Calculated properties

At the LDA level, MgZn4Se5 (I-4) shows a lowest optical-branch frequency at the BZ center (negative for an imaginary mode) of 66.20 cm^-1.

At the LDA level, Sn₃SeTe₂ (P3̄m1, No. 164) (lattice parameters set to Ge₃SeTe₂ values) shows a lowest optical-branch frequency at the BZ center (negative for an imaginary mode) of 85.35 cm^-1.